[r2SCAN meta-GGA] LaEuPt₂Ge₄ (space group #38): magnetic moment = 0.00 Bohr magnetons per atom
[r2SCAN meta-GGA] LaFeGaAl₂ (space group #123): magnetic moment = 0.00 Bohr magnetons per atom
[r2SCAN+U] CoP₄O₁₂ (space group #4): magnetic moment = 0.00 Bohr magnetons per atom
[r2SCAN meta-GGA] MoCr (space group #74): magnetic moment = 0.00 Bohr magnetons per atom
[r2SCAN+U] Ba₂Cu₂F₇ (space group #2): magnetic moment = 0.09 Bohr magnetons per atom
[r2SCAN meta-GGA] Ti₃Ga₂Sn (space group #65): magnetic moment = 0.00 Bohr magnetons per atom
[r2SCAN+U] PaRuV₂O₈ (space group #65): magnetic moment = 0.00 Bohr magnetons per atom
[r2SCAN+U] MgSnVCl₆ (space group #163): magnetic moment = 0.00 Bohr magnetons per atom
[r2SCAN meta-GGA] ScMnCuSi2 (space group I-4m2): magnetic moment = 0.66 Bohr magnetons per atom
[r2SCAN+U] Y₃VO₆ (space group #148): magnetic moment = 0.20 Bohr magnetons per atom
[r2SCAN meta-GGA] Na₂LiUS₄ (space group #10): magnetic moment = 0.00 Bohr magnetons per atom
[r2SCAN+rVV10] Cs3SbBr7 (space group P4/mbm): magnetic moment = 0.00 Bohr magnetons per atom